Relaxed structures from a DFT study of interstitial H in amorphous In-Hf-Zn oxide (In:Hf:Zn = 3:1:2)

They can include metastable forms and reference structures, such as a clean host or a free molecule. Learned potentials proposed many of the starting structures, and made any amorphous part.

A periodic cell (HHf10In30O85Zn20, charge +1), relaxed in r2SCAN:
146
Lattice="12.2257 0 0 0 12.2257 0 0 0 12.2257" pbc="T T T"
Hf 6.945 0.506 0.068
Zn 11.423 2.075 0.108
O 10.593 3.88 0.086
O 4.786 8.015 0.435
Zn 9.377 6.53 0.466
In 6.344 6.597 0.502
In 3.115 6.694 0.492
O 7.993 5.184 0.604
H 5.947 3.185 0.817
O 4.738 5.111 0.773
O 10.555 9.436 0.816
O 8.791 11.76 0.822
In 2.897 3.003 0.853
In 0.072 4.705 0.875
O 2.9 0.8 1.015
O 8.242 2.115 1.146
O 0.853 2.521 1.149
In 8.35 9.716 1.093
O 2.046 5.074 1.308
O 11.156 6.592 1.29
In 2.376 9.786 1.262
O 11.324 0.506 1.389
O 6.01 0.671 1.804
O 4.27 10.251 2.098
O 0.769 10.773 2.143
Hf 1.024 0.643 2.217
In 8.601 4.046 2.233
O 2.732 7.926 2.283
In 9.477 0.834 2.408
In 4.245 0.027 2.612
O 6.218 6.873 2.589
Zn 4.846 8.405 2.555
Zn 5.034 4.918 2.722
Zn 11.279 9.95 2.653
O 3.471 3.212 2.874
O 12.045 4.482 2.989
O 7.862 9.432 3.025
O 6.68 3.768 3.188
Zn 6.606 1.775 3.301
O 9.716 2.733 3.312
In 1.934 4.677 3.444
O 9.141 5.844 3.396
In 11.18 6.389 3.41
O 2.442 0.039 3.63
O 10.101 11.299 3.655
In 7.823 7.448 3.783
O 0.267 1.454 3.944
O 10.878 8.415 3.856
O 3.722 5.662 3.985
O 8.001 0.697 4.244
O 4.998 1.223 4.292
In 2.5 7.675 4.303
In 11.352 3.122 4.46
O 0.823 6.397 4.494
O 4.611 8.095 4.549
Hf 8.193 10.727 4.67
Zn 11.201 0.055 4.924
Zn 7.161 4.423 4.927
In 3.833 2.809 5.006
Zn 2.061 10.975 4.974
O 6.285 10.955 5.183
O 1.869 3.667 5.34
O 1.274 9.173 5.295
O 6.972 6.338 5.458
O 8.258 8.824 5.509
Zn 5.211 9.45 5.675
O 5.319 4.087 5.813
In 4.748 6.252 5.789
In 11.498 8.383 5.801
Zn 1.392 1.49 5.885
O 10.476 1.691 5.881
O 11.353 4.652 5.894
O 0.554 11.866 5.918
In 5.001 0.112 6.115
Hf 8.403 1.42 6.201
O 8.354 3.553 6.228
O 3.575 10.45 6.207
O 8.99 11.57 6.322
O 2.817 6.925 6.373
O 3.259 1.264 6.499
In 1.121 5.478 6.509
O 9.83 6.988 6.732
O 6.468 1.46 6.951
Hf 7.74 7.548 6.976
Hf 9.845 4.829 7.184
In 2.314 8.856 7.186
O 6.045 8.633 7.299
O 0.308 7.418 7.399
O 10.84 9.541 7.511
Zn 0.049 10.947 7.523
Zn 11.34 1.822 7.64
O 0.983 2.178 7.699
In 6.312 4.117 7.675
O 7.955 5.53 7.944
O 5.215 5.942 7.853
Zn 2.907 0.001 8.158
O 8.587 1.137 8.233
O 4.871 11.933 8.27
O 1.723 4.82 8.448
Zn 5.653 10.177 8.443
O 1.75 10.579 8.382
In 9.412 11.258 8.39
O 11.267 0.053 8.464
O 10.438 3.336 8.489
O 10.924 5.77 8.665
Hf 10.723 7.809 8.702
O 8.519 7.999 8.9
O 7.347 11.114 8.991
Hf 6.489 0.927 9.096
O 2.83 8.16 9.125
O 5.786 2.978 9.272
Hf 1.798 2.938 9.353
In 4.769 7.207 9.428
In 1.591 6.495 9.698
O 2.205 0.88 9.809
Zn 9.488 1.95 9.753
O 0.042 8.244 9.927
Zn 0.268 0.343 10.01
In 8.172 6.068 10
O 5.657 8.988 10.035
O 8.887 4.102 10.311
Hf 10.944 4.522 10.3
In 1.734 9.703 10.341
O 9.7 10.184 10.258
O 0.211 3.122 10.388
In 7.721 9.465 10.387
O 6.217 5.964 10.609
O 7.821 1.378 10.673
O 3.461 6.021 10.667
O 10.05 6.669 10.806
O 5.416 0.438 10.872
O 10.764 1.004 10.893
In 4.921 4.229 10.893
O 3.137 3.166 11.001
O 0.274 5.751 11.164
O 0.383 11.039 11.2
Zn 3.481 0.307 11.303
O 3.238 10.554 11.587
Zn 8.005 3.263 11.769
Zn 5.009 9.782 11.832
In 10.653 11.316 11.889
In 11.752 7.894 11.962
O 6.032 2.851 12.141
O 1.621 8.28 12.084
O 6.79 10.583 12.065
O 7.977 7.968 12.176

A periodic cell (Hf10In30O85Zn20), relaxed in r2SCAN:
145
Lattice="12.2257 0 0 0 12.2257 0 0 0 12.2257" pbc="T T T"
Hf 6.862 0.658 0.059
Zn 11.392 2.07 0.144
O 10.61 3.882 0.11
O 4.768 8.014 0.393
In 6.337 6.604 0.517
Zn 9.369 6.579 0.488
In 3.12 6.669 0.484
O 8.003 5.222 0.638
In 2.913 2.952 0.842
O 4.747 5.134 0.779
O 10.527 9.435 0.803
O 8.78 11.785 0.793
In 0.091 4.701 0.872
O 2.915 0.761 1.019
O 8.293 2.128 1.142
O 0.867 2.487 1.145
In 8.27 9.77 1.068
O 2.065 5.035 1.304
O 11.162 6.594 1.297
In 2.369 9.764 1.258
O 11.327 0.494 1.401
O 6.096 0.5 1.902
O 4.236 10.223 2.129
Hf 1.025 0.622 2.223
In 8.601 4.026 2.234
O 0.765 10.751 2.152
O 2.722 7.892 2.267
In 9.464 0.818 2.401
Zn 4.864 8.405 2.539
In 4.26 0.004 2.628
O 6.299 7.019 2.564
Zn 11.247 9.94 2.634
Zn 5.004 4.679 2.657
O 3.481 3.167 2.867
O 12.067 4.463 2.986
O 7.95 9.461 3.027
O 6.701 3.743 3.23
Zn 6.611 1.757 3.286
O 9.725 2.72 3.324
In 1.958 4.665 3.439
O 9.165 5.818 3.417
In 11.198 6.367 3.41
O 2.45 0.023 3.631
O 10.12 11.299 3.659
In 7.897 7.469 3.783
O 3.782 5.605 3.946
O 10.879 8.391 3.854
O 0.289 1.448 3.953
O 8.02 0.693 4.251
O 4.997 1.236 4.302
In 2.501 7.669 4.288
In 11.362 3.113 4.462
O 0.847 6.374 4.478
O 4.592 8.081 4.533
Hf 8.203 10.736 4.667
Zn 11.202 0.051 4.938
Zn 7.179 4.424 4.948
In 3.842 2.808 5.039
Zn 2.056 10.956 4.965
O 6.28 10.954 5.133
O 1.888 3.667 5.34
O 1.273 9.154 5.29
O 6.992 6.338 5.442
O 8.276 8.821 5.516
Zn 5.214 9.449 5.627
In 4.768 6.247 5.744
In 11.489 8.38 5.803
Zn 1.387 1.477 5.895
O 10.505 1.694 5.893
O 5.327 4.085 5.853
O 11.37 4.651 5.895
O 0.56 11.849 5.92
In 5.001 0.093 6.104
Hf 8.419 1.428 6.196
O 8.38 3.555 6.233
O 3.573 10.428 6.186
O 9.023 11.571 6.312
O 2.832 6.901 6.353
O 3.255 1.25 6.506
In 1.133 5.474 6.506
O 9.831 6.984 6.743
O 6.491 1.399 6.931
Hf 7.712 7.544 6.981
Hf 9.86 4.833 7.189
O 6.067 8.677 7.239
In 2.322 8.833 7.179
O 0.316 7.41 7.388
O 10.847 9.534 7.508
Zn 0.055 10.937 7.528
Zn 11.33 1.827 7.673
O 0.978 2.191 7.699
In 6.309 4.167 7.713
O 5.312 6.046 7.82
O 7.982 5.518 7.965
O 8.627 1.142 8.213
Zn 2.902 12.222 8.162
O 4.855 11.907 8.251
O 1.744 4.823 8.44
Zn 5.631 10.154 8.422
O 1.759 10.563 8.376
In 9.414 11.273 8.384
O 11.283 0.046 8.468
O 10.427 3.349 8.511
O 10.934 5.772 8.68
Hf 10.702 7.807 8.7
O 8.506 7.989 8.903
O 7.34 11.09 8.933
Hf 6.495 0.894 9.076
O 2.82 8.144 9.121
O 5.801 2.943 9.235
Hf 1.803 2.95 9.356
In 4.742 7.15 9.486
In 1.57 6.488 9.705
O 2.188 0.878 9.806
Zn 9.452 1.98 9.787
O 0.023 8.239 9.923
Zn 0.261 0.347 10.026
In 8.159 6.062 10.023
O 5.649 8.954 9.999
O 9.694 10.181 10.233
Hf 10.921 4.523 10.326
In 1.718 9.693 10.336
O 0.22 3.157 10.386
O 8.863 4.073 10.369
In 7.704 9.486 10.372
O 7.84 1.271 10.62
O 6.204 5.897 10.624
O 3.415 5.998 10.678
O 5.377 0.434 10.825
O 10.033 6.652 10.817
O 10.774 1.023 10.893
O 3.146 3.15 10.998
In 5.027 4.063 11.016
O 0.255 5.762 11.176
O 0.359 11.026 11.197
Zn 3.467 0.292 11.289
O 3.224 10.542 11.578
Zn 7.851 3.339 11.821
Zn 5.003 9.778 11.79
In 10.617 11.324 11.877
In 11.74 7.908 11.968
O 6.752 10.611 12.019
O 1.606 8.279 12.079
O 6.05 2.707 12.198
O 7.962 7.99 12.152

A periodic cell (Hf10In30O85Zn20), relaxed in HSE06:
145
Lattice="12.2257 0 0 0 12.2257 0 0 0 12.2257" pbc="T T T"
Hf 6.862 0.667 0.06
Zn 11.404 2.068 0.139
O 10.632 3.879 0.1
O 4.761 8.001 0.378
In 6.342 6.612 0.518
Zn 9.364 6.561 0.484
In 3.12 6.667 0.495
O 7.997 5.214 0.681
In 2.88 2.949 0.845
O 4.76 5.148 0.781
O 10.528 9.437 0.784
O 8.785 11.784 0.794
In 0.086 4.713 0.879
O 2.902 0.769 1.02
In 8.272 9.772 1.062
O 8.275 2.127 1.178
O 0.859 2.487 1.159
In 2.361 9.757 1.25
O 2.059 5.038 1.307
O 11.169 6.599 1.287
O 11.328 0.496 1.404
O 6.067 0.496 1.889
O 4.216 10.23 2.11
O 0.77 10.754 2.132
Hf 1.022 0.62 2.23
In 8.573 4.032 2.284
O 2.719 7.894 2.269
In 9.472 0.822 2.394
O 6.318 7.077 2.545
Zn 4.849 8.413 2.537
In 4.244 0.002 2.619
Zn 4.988 4.651 2.649
Zn 11.243 9.95 2.62
O 3.47 3.172 2.859
O 12.076 4.479 2.992
O 7.995 9.467 3.019
Zn 6.607 1.737 3.278
O 9.75 2.726 3.299
O 6.689 3.74 3.264
In 1.963 4.67 3.443
O 9.176 5.85 3.405
In 11.206 6.381 3.392
O 2.447 0.008 3.625
O 10.127 11.314 3.659
In 7.893 7.476 3.781
O 3.787 5.601 3.947
O 10.931 8.395 3.858
O 0.3 1.464 3.963
O 8.03 0.698 4.251
O 4.984 1.24 4.297
In 2.494 7.665 4.286
In 11.359 3.119 4.455
O 0.847 6.374 4.476
O 4.57 8.086 4.537
Hf 8.212 10.741 4.661
Zn 11.208 0.065 4.942
In 3.845 2.809 5.042
Zn 7.142 4.414 4.997
Zn 2.074 10.961 4.991
O 6.285 10.961 5.118
O 1.919 3.686 5.339
O 1.299 9.145 5.308
O 6.968 6.345 5.44
O 8.272 8.812 5.494
Zn 5.224 9.452 5.619
In 4.753 6.259 5.742
In 11.526 8.377 5.795
Zn 1.393 1.471 5.901
O 10.511 1.694 5.891
O 5.303 4.094 5.893
O 11.385 4.623 5.915
O 0.564 11.842 5.922
In 5.02 0.103 6.1
Hf 8.427 1.428 6.201
O 8.415 3.546 6.198
O 3.588 10.422 6.206
O 2.822 6.901 6.347
O 9.019 11.567 6.314
O 3.267 1.242 6.489
In 1.136 5.468 6.506
O 9.816 6.963 6.735
O 6.501 1.392 6.93
Hf 7.72 7.542 6.969
Hf 9.852 4.819 7.181
O 6.089 8.687 7.224
In 2.35 8.831 7.181
O 0.297 7.382 7.372
O 10.859 9.516 7.485
Zn 0.056 10.932 7.531
Zn 11.337 1.834 7.673
O 0.989 2.194 7.701
In 6.235 4.219 7.764
O 5.266 6.079 7.832
O 7.952 5.499 7.955
O 8.625 1.137 8.216
O 4.868 11.909 8.241
Zn 2.916 12.208 8.162
O 1.743 4.829 8.444
Zn 5.652 10.153 8.416
O 1.761 10.546 8.377
In 9.409 11.285 8.384
O 11.278 0.043 8.46
O 10.416 3.344 8.518
O 10.909 5.762 8.678
Hf 10.711 7.79 8.67
O 8.513 7.975 8.898
O 7.344 11.094 8.941
Hf 6.497 0.895 9.076
O 2.808 8.133 9.12
O 5.773 2.948 9.239
Hf 1.809 2.952 9.358
In 4.734 7.154 9.521
In 1.574 6.479 9.715
O 2.195 0.884 9.799
Zn 9.449 1.976 9.791
O 0.016 8.22 9.917
Zn 0.26 0.339 10.017
In 8.164 6.057 10.005
O 5.658 8.947 9.992
O 9.673 10.205 10.225
Hf 10.923 4.525 10.327
In 1.706 9.68 10.334
O 0.223 3.152 10.374
O 8.866 4.085 10.381
In 7.706 9.485 10.37
O 7.833 1.278 10.62
O 6.215 5.884 10.624
O 3.407 6.015 10.695
O 5.38 0.434 10.829
O 10.025 6.639 10.823
O 10.777 1.015 10.896
O 3.147 3.166 11.017
In 5.035 4.052 11.046
O 0.257 5.755 11.172
O 0.34 11.008 11.17
Zn 3.466 0.279 11.289
O 3.212 10.528 11.569
Zn 5.003 9.772 11.79
Zn 7.876 3.352 11.851
In 10.612 11.322 11.865
In 11.732 7.904 11.954
O 6.762 10.601 12.016
O 1.589 8.279 12.084
O 6.068 2.709 12.196
O 7.963 7.993 12.152

A periodic cell (HHf10In30O85Zn20, charge +1), relaxed in r2SCAN:
146
Lattice="12.2257 0 0 0 12.2257 0 0 0 12.2257" pbc="T T T"
Zn 11.566 2.008 0.021
O 10.604 3.78 0.025
Hf 6.856 0.536 0.081
O 5.501 2.543 0.2
O 4.786 7.982 0.416
Zn 9.372 6.527 0.46
In 6.362 6.586 0.506
In 3.114 6.659 0.492
O 8.021 5.14 0.631
In 3.032 2.907 0.837
In 0.092 4.633 0.843
O 4.783 5.113 0.779
O 10.534 9.422 0.808
O 8.786 11.795 0.779
O 2.928 0.716 1.023
H 5.883 3.004 0.958
O 0.932 2.477 1.109
In 8.324 9.75 1.094
O 8.089 2.157 1.187
O 2.07 5.021 1.284
O 11.161 6.537 1.262
In 2.365 9.751 1.252
O 11.338 0.499 1.369
O 6.139 0.431 1.938
O 4.263 10.198 2.074
O 0.764 10.746 2.135
Hf 1.043 0.61 2.207
O 2.728 7.89 2.272
In 9.47 0.838 2.361
In 8.513 4.09 2.363
Zn 4.844 8.369 2.549
O 6.239 6.866 2.592
Zn 11.264 9.937 2.639
In 4.272 12.188 2.634
Zn 5.011 4.884 2.725
O 3.492 3.198 2.881
O 12.052 4.45 2.955
O 7.865 9.437 3.026
O 9.742 2.727 3.237
Zn 6.605 1.726 3.324
O 6.626 3.739 3.267
In 1.941 4.648 3.412
O 9.15 5.859 3.425
In 11.199 6.366 3.379
O 2.454 0.001 3.626
O 10.084 11.299 3.627
In 7.83 7.46 3.796
O 10.875 8.392 3.832
O 0.283 1.437 3.926
O 3.721 5.646 3.989
O 8.024 0.71 4.274
O 4.985 1.222 4.301
In 2.488 7.655 4.293
In 11.354 3.099 4.436
O 0.824 6.368 4.468
O 4.593 8.094 4.547
Hf 8.181 10.736 4.663
Zn 11.199 0.04 4.892
In 3.821 2.803 5.014
Zn 7.098 4.399 5.013
Zn 2.06 10.944 4.97
O 6.267 10.964 5.153
O 1.857 3.654 5.322
O 1.265 9.148 5.285
O 6.948 6.333 5.457
O 8.249 8.822 5.507
Zn 5.197 9.458 5.665
In 4.734 6.262 5.79
In 11.478 8.363 5.782
Zn 1.391 1.459 5.865
O 10.485 1.668 5.857
O 5.274 4.088 5.888
O 11.347 4.642 5.859
O 0.544 11.838 5.892
In 5.01 0.119 6.124
Hf 8.412 1.417 6.214
O 8.404 3.534 6.174
O 3.559 10.437 6.222
O 8.977 11.556 6.326
O 2.799 6.901 6.369
O 3.255 1.248 6.5
In 1.108 5.456 6.491
O 9.804 6.971 6.719
O 6.473 1.471 6.972
Hf 7.712 7.54 6.976
Hf 9.836 4.819 7.146
In 2.3 8.828 7.183
O 6.061 8.674 7.277
O 0.29 7.405 7.375
O 10.826 9.521 7.496
Zn 0.04 10.92 7.493
Zn 11.349 1.801 7.619
O 0.992 2.143 7.678
In 6.241 4.153 7.756
O 7.942 5.489 7.933
O 5.249 6.022 7.857
Zn 2.904 12.187 8.14
O 8.583 1.113 8.253
O 4.876 11.926 8.263
O 11.264 0.029 8.436
O 10.448 3.321 8.448
O 1.698 4.795 8.436
O 1.73 10.551 8.376
In 9.41 11.231 8.384
Zn 5.651 10.171 8.456
O 10.918 5.759 8.638
Hf 10.713 7.795 8.689
O 8.502 7.969 8.899
O 7.35 11.111 9.013
Hf 6.499 0.914 9.108
O 2.821 8.134 9.124
Hf 1.817 2.907 9.335
O 5.765 2.962 9.321
In 4.758 7.185 9.494
Zn 9.468 1.938 9.746
In 1.601 6.46 9.702
O 2.205 0.845 9.798
O 0.037 8.203 9.917
Zn 0.266 0.299 9.967
In 8.174 6.04 9.986
O 5.663 8.969 10.038
Hf 10.978 4.494 10.239
O 9.709 10.14 10.239
O 8.913 4.087 10.276
In 1.718 9.666 10.332
O 0.214 3.063 10.36
In 7.722 9.449 10.392
O 6.227 5.899 10.625
O 7.781 1.441 10.722
O 3.455 5.994 10.682
O 5.396 0.39 10.847
O 10.047 6.644 10.798
O 10.746 0.972 10.863
O 3.114 3.181 10.964
In 4.969 4.137 10.988
O 0.271 5.694 11.146
O 0.375 11.018 11.186
Zn 3.46 0.249 11.288
O 3.228 10.506 11.572
Zn 5.009 9.762 11.849
Zn 8.468 3.255 11.907
In 10.644 11.297 11.874
In 11.735 7.869 11.953
O 1.6 8.248 12.081
O 6.782 10.58 12.055
O 7.981 7.962 12.194

A periodic cell (HHf10In30O85Zn20, charge +1), relaxed in HSE06:
146
Lattice="12.2257 0 0 0 12.2257 0 0 0 12.2257" pbc="T T T"
Hf 6.943 0.474 0.067
Zn 11.427 2.048 0.107
O 10.615 3.854 0.08
O 4.776 7.982 0.423
Zn 9.372 6.488 0.464
In 6.346 6.583 0.503
In 3.111 6.669 0.499
O 7.985 5.154 0.64
H 5.93 3.165 0.82
O 4.746 5.112 0.774
O 10.551 9.412 0.798
O 8.791 11.733 0.82
In 2.87 2.97 0.859
In 0.071 4.686 0.88
O 2.887 0.779 1.018
In 8.351 9.693 1.085
O 8.213 2.087 1.174
O 0.847 2.494 1.161
O 2.042 5.05 1.308
O 11.164 6.57 1.279
In 2.368 9.752 1.255
O 11.32 0.481 1.392
O 5.984 0.632 1.791
O 4.247 10.229 2.088
O 0.773 10.749 2.123
Hf 1.018 0.614 2.225
In 8.572 4.029 2.273
O 2.723 7.901 2.284
In 9.477 0.812 2.399
O 6.228 6.885 2.579
Zn 4.83 8.383 2.553
Zn 11.273 9.933 2.64
In 4.229 12.223 2.606
Zn 5.022 4.881 2.714
O 3.469 3.201 2.866
O 12.055 4.472 2.993
O 7.899 9.409 3.017
O 6.67 3.742 3.219
Zn 6.6 1.731 3.284
O 9.739 2.715 3.276
In 1.939 4.658 3.446
O 9.152 5.848 3.379
In 11.189 6.377 3.39
O 2.437 0.001 3.624
O 10.102 11.287 3.655
In 7.82 7.427 3.781
O 10.926 8.39 3.86
O 0.273 1.444 3.952
O 3.725 5.642 3.984
O 8.011 0.681 4.244
O 4.984 1.203 4.284
In 2.492 7.646 4.302
In 11.345 3.103 4.449
O 0.823 6.37 4.492
O 4.586 8.079 4.553
Hf 8.198 10.704 4.666
Zn 11.201 0.045 4.93
In 3.835 2.787 5.005
Zn 7.128 4.39 4.97
Zn 2.074 10.956 4.998
O 6.287 10.944 5.162
O 1.898 3.661 5.336
O 1.298 9.139 5.313
O 6.952 6.32 5.453
O 8.249 8.788 5.49
Zn 5.219 9.435 5.663
In 4.735 6.244 5.783
In 11.531 8.355 5.795
Zn 1.395 1.462 5.888
O 10.477 1.67 5.878
O 5.292 4.074 5.853
O 11.366 4.599 5.909
O 0.553 11.834 5.919
In 5.017 0.099 6.109
Hf 8.406 1.397 6.207
O 8.378 3.522 6.202
O 3.585 10.422 6.227
O 8.982 11.543 6.325
O 2.809 6.899 6.37
O 3.267 1.232 6.478
In 1.124 5.447 6.507
O 9.812 6.943 6.73
O 6.475 1.427 6.95
Hf 7.735 7.519 6.969
Hf 9.839 4.792 7.177
In 2.339 8.828 7.188
O 6.071 8.637 7.28
O 0.291 7.365 7.381
O 10.85 9.499 7.489
Zn 0.047 10.918 7.526
Zn 11.341 1.806 7.642
O 0.987 2.158 7.698
In 6.253 4.147 7.718
O 7.937 5.486 7.941
O 5.215 5.982 7.851
O 8.581 1.11 8.239
Zn 2.916 12.188 8.154
O 4.88 11.915 8.26
O 1.727 4.8 8.448
Zn 5.671 10.159 8.439
O 1.75 10.533 8.383
In 9.403 11.246 8.391
O 11.259 0.026 8.456
O 10.421 3.307 8.498
O 10.906 5.733 8.664
Hf 10.726 7.765 8.672
O 8.52 7.961 8.899
O 7.348 11.099 9.002
Hf 6.487 0.906 9.095
O 2.817 8.12 9.126
O 5.754 2.968 9.272
Hf 1.799 2.915 9.353
In 4.76 7.186 9.461
In 1.593 6.457 9.706
O 2.207 0.861 9.8
Zn 9.476 1.924 9.764
O 0.033 8.199 9.92
Zn 0.262 0.313 10.002
In 8.174 6.036 9.987
O 5.664 8.958 10.026
O 8.886 4.086 10.332
Hf 10.941 4.498 10.303
In 1.718 9.664 10.339
O 9.675 10.185 10.252
O 0.209 3.093 10.373
In 7.72 9.439 10.382
O 6.224 5.932 10.611
O 7.805 1.367 10.679
O 3.458 6.001 10.677
O 10.041 6.629 10.811
O 5.416 0.409 10.874
O 10.762 0.973 10.898
In 4.912 4.209 10.919
O 3.128 3.156 11.02
O 0.276 5.718 11.159
O 0.362 10.997 11.172
Zn 3.476 0.269 11.302
O 3.222 10.515 11.579
Zn 7.998 3.25 11.795
Zn 5.005 9.751 11.828
In 11.744 7.861 11.947
In 10.648 11.289 11.878
O 6.022 2.843 12.145
O 1.605 8.252 12.086
O 6.797 10.55 12.061
O 7.975 7.947 12.177

A periodic cell (HHf10In30O85Zn20, charge +1), relaxed in r2SCAN:
146
Lattice="12.2257 0 0 0 12.2257 0 0 0 12.2257" pbc="T T T"
Hf 7.044 0.38 0.108
Zn 11.422 2.066 0.104
O 10.61 3.875 0.106
O 4.791 8.037 0.433
Zn 9.391 6.439 0.471
In 6.352 6.619 0.509
In 3.121 6.71 0.495
O 7.953 5.141 0.579
In 2.956 2.978 0.824
O 4.731 5.196 0.759
O 10.606 9.408 0.808
O 8.849 11.692 0.839
In 0.112 4.673 0.86
O 2.925 0.784 1.006
O 8.209 2.055 1.135
O 0.891 2.501 1.12
In 8.416 9.638 1.092
O 2.078 5.055 1.292
O 11.172 6.558 1.281
In 2.386 9.781 1.251
O 11.34 0.502 1.383
O 6.056 0.564 1.796
O 4.264 10.242 2.11
O 0.787 10.775 2.139
Hf 1.041 0.645 2.209
In 8.599 4.008 2.191
O 2.72 7.926 2.272
In 9.501 0.809 2.417
In 4.26 0.018 2.607
O 6.288 6.961 2.573
Zn 4.877 8.412 2.551
Zn 5.024 4.771 2.651
Zn 11.309 9.935 2.658
O 3.514 3.196 2.85
O 12.083 4.46 2.98
O 7.938 9.441 3.032
Zn 6.628 1.761 3.233
O 6.704 3.751 3.187
O 9.74 2.721 3.271
In 1.967 4.667 3.426
O 9.165 5.816 3.361
In 11.204 6.361 3.394
O 2.459 0.055 3.629
O 10.137 11.288 3.668
In 7.884 7.447 3.786
O 10.888 8.389 3.843
O 0.28 1.453 3.934
O 3.765 5.646 3.935
O 8.024 0.689 4.238
O 5.032 1.214 4.272
In 2.516 7.666 4.287
In 11.357 3.115 4.445
O 0.842 6.386 4.482
O 4.618 8.092 4.543
Hf 8.217 10.723 4.677
Zn 11.231 0.056 4.926
Zn 7.186 4.415 4.912
In 3.863 2.791 4.996
Zn 2.081 10.976 4.961
O 6.306 10.944 5.181
O 1.908 3.658 5.323
O 1.293 9.171 5.278
O 7.001 6.327 5.446
O 8.27 8.817 5.523
In 4.768 6.234 5.742
Zn 5.232 9.437 5.669
O 5.338 4.077 5.804
In 11.52 8.372 5.785
Zn 1.408 1.496 5.875
O 10.488 1.688 5.874
O 11.375 4.64 5.884
O 0.582 11.864 5.915
In 5.015 0.1 6.102
Hf 8.415 1.415 6.197
O 8.374 3.544 6.212
O 3.598 10.452 6.198
O 8.999 11.572 6.338
O 2.838 6.913 6.353
O 3.278 1.254 6.49
In 1.145 5.465 6.49
O 9.838 6.974 6.724
O 6.482 1.437 6.938
Hf 7.74 7.528 6.977
Hf 9.863 4.821 7.172
In 2.331 8.855 7.162
O 6.063 8.642 7.306
O 0.324 7.403 7.383
O 10.861 9.529 7.493
Zn 0.059 10.943 7.512
Zn 11.333 1.829 7.647
O 0.98 2.179 7.679
In 6.32 4.119 7.665
O 5.263 5.971 7.816
O 7.976 5.505 7.947
Zn 2.914 0.004 8.148
O 8.583 1.152 8.25
O 4.884 11.943 8.287
O 1.744 4.816 8.431
Zn 5.677 10.192 8.438
O 1.764 10.577 8.368
In 9.422 11.272 8.406
O 11.279 0.051 8.454
O 10.421 3.338 8.492
O 10.937 5.758 8.662
Hf 10.732 7.797 8.676
O 8.538 7.972 8.899
O 7.361 11.12 9.017
Hf 6.502 0.934 9.078
O 2.832 8.162 9.097
Hf 1.788 2.941 9.342
O 5.789 2.975 9.253
In 4.782 7.239 9.38
In 1.586 6.493 9.673
O 2.212 0.885 9.8
Zn 9.454 1.977 9.798
O 0.04 8.23 9.916
Zn 0.268 0.356 9.999
In 8.178 6.02 10.004
O 5.672 9.001 10.025
Hf 10.921 4.508 10.309
In 1.74 9.693 10.323
O 9.72 10.17 10.254
O 0.194 3.112 10.373
O 8.861 4.035 10.363
In 7.748 9.425 10.373
O 6.218 6.007 10.588
O 3.465 6.066 10.639
O 7.792 1.359 10.701
O 10.05 6.599 10.816
O 5.415 0.502 10.934
O 10.754 0.988 10.892
In 4.861 4.344 10.877
O 3.108 3.21 10.97
O 0.286 5.737 11.152
O 0.417 11.052 11.187
Zn 3.463 0.275 11.296
H 5.547 2.097 11.522
O 3.253 10.538 11.57
Zn 7.782 3.239 11.771
Zn 5.024 9.774 11.817
In 10.695 11.292 11.885
In 11.767 7.848 11.952
O 5.808 2.87 12.084
O 1.628 8.279 12.066
O 6.837 10.522 12.065
O 8.02 7.928 12.153
